Simulation summary

compound, space group, case, functional, remark, result
wurtzite gallium nitride, -, aluminum-on-gallium substitution adjacent to a lithium-on-gallium substitution (AlGa–LiGa), HSE06, -, (+/0) donor level above the valence band 0.04 eV; donor ionization energy (+/0) 3.16 eV; acceptor ionization energy (0/−) 0.60 eV; (0/−) acceptor level below the conduction band 2.60 eV; (−/2−) double acceptor level above the valence band 1.16 eV; (−/2−) double acceptor level below the conduction band 2.03 eV
bridgmanite (magnesium metasilicate), "Pnma, orthorhombic", "nitrogen-on-oxygen substitution (NO), Wyckoff position 8d at (0.2, 0.55, 0.7)", HSE06, -, (+/0) donor level above the valence band 1.59 eV; donor ionization energy (+/0) 6.35 eV; acceptor ionization energy (0/−) 2.67 eV; (0/−) acceptor level below the conduction band 5.27 eV
rutile germanium dioxide, -, silicon-on-germanium substitution adjacent to a vacancy on the germanium sublattice (SiGe–VGe), PBE0, Si_Ge–v_Ge(-4) may not be converged; Si_Ge–v_Ge can rearrange into a lower defect, (3−/4−) transition level above the valence band 2.51 eV
cubic Sc2O3, Ia-3, Al on Sc's site next to N on O's site, HSE06, the host may rearrange around Al_Sc–N_O(+3), (4+/3+) transition level above the valence band 1.35 eV; (4+/3+) transition level below the conduction band 4.34 eV; (3+/2+) triple donor level above the valence band 1.47 eV; (3+/2+) triple donor level below the conduction band 4.23 eV
cubic calcium fluoride, "Fm3̄m, cubic", lanthanum-on-calcium substitution adjacent to a vacancy on the fluorine sublattice (LaCa–VF), HSE06, -, (+/0) donor level above the valence band 7.71 eV; donor ionization energy (+/0) 1.74 eV; acceptor ionization energy (0/−) 8.91 eV; (0/−) acceptor level below the conduction band 0.54 eV; (−/2−) double acceptor level above the valence band 9.39 eV; (−/2−) double acceptor level below the conduction band 0.06 eV
h-boron nitride, "P6₃/mmc, hexagonal", beryllium-on-boron substitution adjacent to a carbon-on-nitrogen substitution (BeB–CN), PBE0, -, (+/0) donor level above the valence band 0.61 eV; acceptor ionization energy (0/−) 2.24 eV; (−/2−) double acceptor level above the valence band 3.87 eV
monoclinic SrGa₂Ge₂O₈, "P2₁/c, monoclinic", "vacancy on the oxygen sublattice (VO), 4e site (0.02, 0.08, 0.31)", DD-RSH-CAM, further charges may be stable, (2+/0) transition level above the valence band 4.14 eV; (2+/0) transition level below the conduction band 3.46 eV
rhombohedral Y₆TeO₁₂, "R3̄, rhombohedral", vacancy on the yttrium sublattice (VY), HSE06, further charges may be stable, (+/0) donor level above the valence band 1.61 eV; donor ionization energy (+/0) 3.14 eV; acceptor ionization energy (0/−) 1.70 eV; (0/−) acceptor level below the conduction band 3.04 eV; (−/3−) transition level above the valence band 1.92 eV; (−/3−) transition level below the conduction band 2.83 eV
orthorhombic MgZnSe₂, "Pmc2₁, orthorhombic", "zinc antisite on the selenium site (ZnSe), 2b position, fractional coordinates 0.5, 0.34, 0.87", r2SCAN+rVV10 with HSE06 band edges, further charges may be stable, (2+/+) double donor level above the valence band 1.39 eV; (2+/+) double donor level below the conduction band 1.61 eV; (+/0) donor level above the valence band 1.92 eV; donor ionization energy (+/0) 1.08 eV; acceptor ionization energy (0/−) 2.70 eV; (0/−) acceptor level below the conduction band 0.30 eV
orthorhombic TiSn₇O₁₆, "Immm, orthorhombic", interstitial hydrogen (Hᵢ), r2SCAN with HSE06 band edges, further charges may be stable, (+/0) donor level above the valence band 2.81 eV; donor ionization energy (+/0) 0.58 eV
HfZrO4, Pc, "F on O's site next to Mg on Hf's site, an ordered alloy", r²SCAN, the host may rearrange around F_O–Mg_Hf(+1), (+/−) transition level above the valence band 0.40 eV
alpha-AgGaO2, R-3m, Ga on Ag's site, HSE06, further charges may be stable, (2+/+) double donor level above the valence band 0.91 eV; (2+/+) double donor level below the conduction band 1.10 eV; (+/0) donor level above the valence band 1.02 eV; donor ionization energy (+/0) 1.00 eV
triclinic FeSi₄P₄, "P1, triclinic", "sulfur-on-phosphorus substitution (SP), crystallographic site 1a located at 0.16, 0.01, 0.31", HSE06, -, (+/0) donor level above the valence band 1.83 eV; donor ionization energy (+/0) 0.04 eV
HfO2, Pca21, "Si on O's site, site 4a at 0.13 0.43 0.36", r2SCAN with HSE06 band edges, further charges may be stable, (0/2−) transition level above the valence band 4.58 eV; (0/2−) transition level below the conduction band 1.51 eV
O3-NaRhO₂, "R3̄m, rhombohedral", sodium self-interstitial (Naᵢ), r2SCAN with HSE06 band edges, further charges may be stable, (+/0) donor level above the valence band 2.28 eV; donor ionization energy (+/0) 0.94 eV
monoclinic silver sulfite, "P2₁/c, monoclinic", "calcium-on-silver substitution (CaAg), 4e site (0.07, 0.02, 0.2)", r2SCAN with HSE06 band edges, further charges may be stable, (+/−) transition level above the valence band 2.63 eV; (+/−) transition level below the conduction band 0.88 eV
alpha-magnesium orthogermanate, -, vacancy on the germanium sublattice (VGe), r2SCAN with HSE06 band edges, further charges may be stable, (2−/3−) triple acceptor level above the valence band 3.62 eV; (2−/3−) triple acceptor level below the conduction band 1.86 eV; (3−/4−) transition level above the valence band 4.40 eV; (3−/4−) transition level below the conduction band 1.07 eV
α-alumina, "R3̄c, rhombohedral", interstitial hydrogen (Hᵢ), PBE0, -, (+/−) transition level above the valence band 5.87 eV
orthorhombic Ba₂MgAs₂, "Cmc2₁, orthorhombic", "vacancy on the barium sublattice (VBa), crystallographic site 4a located at 0, 0.04, 0", HSE06, further charges may be stable, (2+/2−) transition level above the valence band 0.27 eV; (2+/2−) transition level below the conduction band 1.20 eV
orthorhombic SrCa(CO₃)₂, "Pmc2₁, orthorhombic", lithium-on-calcium substitution (LiCa), HSE06, further charges may be stable, acceptor ionization energy (0/−) 0.75 eV; (0/−) acceptor level below the conduction band 6.04 eV
Ag2TeS3, Cc, "Sr on Ag's site, site 4a at 0.0 0.28 0.46", r2SCAN with HSE06 band edges, -, (+/−) transition level above the valence band 1.50 eV; (+/−) transition level below the conduction band 0.77 eV
monoclinic AgAuO₂, "P2₁/c, monoclinic", vacancy on the silver sublattice (VAg), HSE06, -, acceptor ionization energy (0/−) 0.12 eV; (0/−) acceptor level below the conduction band 1.69 eV
ilmenite-type TiSnO₃, -, vacancy on the oxygen sublattice (VO), HSE06, further charges may be stable, (2+/+) double donor level above the valence band 0.80 eV; (2+/+) double donor level below the conduction band 1.09 eV; (+/0) donor level above the valence band 1.15 eV; donor ionization energy (+/0) 0.74 eV
LiInMo3O8, P3m1, Mg on In's site, r2SCAN with HSE06 band edges, further charges may be stable, acceptor ionization energy (0/−) 0.72 eV; (0/−) acceptor level below the conduction band 1.96 eV
monoclinic MgBe₂Te₃, "Cc, monoclinic", "aluminum-on-beryllium substitution (AlBe), crystallographic site 4a located at 0.5, 0.24, 0.99", HSE06, further charges may be stable, (+/−) transition level above the valence band 2.31 eV; (+/−) transition level below the conduction band 0.45 eV
cubic Mg₃ZnO₄, "P4̄3m, cubic", lithium-on-zinc substitution (LiZn), r2SCAN with HSE06 band edges, further charges may be stable, acceptor ionization energy (0/−) 1.80 eV; (0/−) acceptor level below the conduction band 2.65 eV
inverse spinel MgGa2O4, Imma, "O vacancy, site 8i at 0.24 0.25 0.0", r2SCAN with HSE06 band edges, further charges may be stable, (2+/+) double donor level above the valence band 2.89 eV; (2+/+) double donor level below the conduction band 1.66 eV; (+/0) donor level above the valence band 2.97 eV; donor ionization energy (+/0) 1.58 eV
hexagonal lanthanum oxide, -, silver-on-lanthanum substitution (AgLa), HSE06, further charges may be stable, (2+/0) transition level above the valence band 1.27 eV; (2+/0) transition level below the conduction band 4.01 eV; (0/2−) transition level above the valence band 1.58 eV; (0/2−) transition level below the conduction band 3.69 eV; (2−/4−) transition level above the valence band 4.98 eV; (2−/4−) transition level below the conduction band 0.30 eV
cubic hafnium disulfide, "Fd3̄m, cubic", vacancy on the hafnium sublattice (VHf), HSE06, -, (2+/0) transition level above the valence band 0.60 eV; (2+/0) transition level below the conduction band 0.83 eV; (0/2−) transition level above the valence band 1.07 eV; (0/2−) transition level below the conduction band 0.37 eV; (2−/4−) transition level above the valence band 1.21 eV; (2−/4−) transition level below the conduction band 0.22 eV
MgAgSb, I-4c2, interstitial Sb, HSE06, further charges may be stable, acceptor ionization energy (0/−) 0.00 eV; (0/−) acceptor level below the conduction band 0.30 eV
Ba4Ta2O9, P63/m, Ti on Ta's site, HSE06, -, (+/−) transition level above the valence band 1.51 eV; (+/−) transition level below the conduction band 4.08 eV
BaZn2Si2O7, Cmcm, Al on Si's site, r2SCAN with HSE06 band edges, further charges may be stable, acceptor ionization energy (0/−) 1.74 eV; (0/−) acceptor level below the conduction band 3.53 eV